r2SCAN meta-GGA run on am-Ga2O3, O atom (bonded to 3 Ga at 1.82 to 1.94 Å) (the higher in coupling of 2 such), defect-free, quenched sample 8 (remark: such values missed their lab check; a learned potential made the glass) finished: quadrupole coupling C_Q of ¹⁷O = 6.70 MHz, field-gradient asymmetry η = 0.25
LAK on r²SCAN geometries run on amorphous gallium zinc oxide with an atomic Ga:Zn ratio of 5:1, O atom (bonded to 2 Ga and 1 Zn; 3.06 Å from the defect) at an O vacancy with one H 2.2 Å away (charge -1; as H on metal; the missing O was bonded to 2 Ga and 1 Zn; the metals nearest to the vacant site are Ga at 1.6 Å, Ga at 1.7 Å, Zn at 2.4 Å, Ga at 3.0 Å and Ga at 3.1 Å) (remark: such values missed their lab check; a learned potential made the glass; metals trap two of the electrons) finished: quadrupole coupling C_Q of ¹⁷O = 5.86 MHz
LAK on r²SCAN geometries run on amorphous In-Ga oxide (In:Ga = 3:1), O atom (bonded to 3 In and 1 Ga; 2.56 Å from the defect) at interstitial H (charge +1; as a hydroxyl; nearest metals In at 2.6 Å, Ga at 2.6 Å, Ga at 2.7 Å, In at 2.9 Å and In at 2.9 Å) (remark: such values missed their lab check; a learned potential made the glass) finished: quadrupole coupling C_Q of ¹⁷O = 2.58 MHz
HSE06 on r²SCAN geometries run on amorphous Ga-Zn oxide (Ga:Zn = 1:5), O atom (bonded to 2 Ga and 2 Zn at 1.86 to 2.17 Å), defect-free, quenched sample 6 (remark: such values missed their lab check; a learned potential made the glass) finished: quadrupole coupling C_Q of ¹⁷O = 3.81 MHz